Computed values

At the r2SCAN shifted to the HSE06 gap level, Ba2SiO4 (barium orthosilicate) (No. 62) shows a direct optical absorption onset E_onset at 1 μm⁻¹ of 5.11 eV, a calculated absorption onset energy minus bandgap of 0.56 eV, a direct optical absorption onset E_onset at 10 μm⁻¹ of 6.66 eV, a linear absorption coefficient (direct transitions, 589 nm) of 0.00 per μm and a η_max of an ideal 0.5 μm thick solar cell (direct transitions only) of 0.0 %.
At the r2SCAN level, YNiAl6 (P4/mmm) shows an Y 4d orbital occupancy per atom of 2.1, a band center ε_4d − EF of occupied Y states of -2.44 eV, a Ni 3d orbital occupancy per atom of 8.9, a band center ε_3d − EF of occupied Ni states of -2.64 eV, an Al 3p orbital occupancy per atom of 2.2 and a band center ε_3p − EF of occupied Al states of -3.61 eV.
At the r2SCAN level, Sm2(CN2)3 (No. 12) shows an elastic modulus c44 of 22.4 GPa, an elastic modulus c55 of 28.3 GPa, an elastic modulus c66 of 37.3 GPa, an elastic modulus c15 of 13.0 GPa, an elastic modulus c25 of 5.4 GPa and an elastic modulus c35 of 8.5 GPa.
At the r2SCAN level, SrCrCuAs2 (No. 119) shows an absorptive part of the interband relative permittivity at 3 eV of 7.3 and an absorptive part of the interband relative permittivity at 5 eV of 6.7.